Simulation summary

ordered MoTe1.5Se0.5 (space group P21/m); r2SCAN+rVV10; shear modulus 30 GPa; Young's modulus 72 GPa
ordered CsI0.1Cl0.9 (space group P4/mmm); r2SCAN+rVV10; shear modulus 12 GPa; Young's modulus 31 GPa